Computed values

a learned potential, at 300 K with vibrations, on a structure that the potential relaxed and DFT didn't predicts that PON (I41/a) has a volume at 300 K with vibrations by a learned potential of 15.39 Å³ per atom.
a learned potential, at 300 K with vibrations, on a structure that the potential relaxed and DFT didn't gives Sc2GaS4 (R-3m) a volume at 300 K with vibrations by a learned potential of 24.52 Å³ per atom.